First-principles data

At the DFT-PBEsol level, the (010) GeSiN2O surface (space group Cc) (11.3-Å-thick slab) shows an E_vac − E_CBM of 4.29 eV.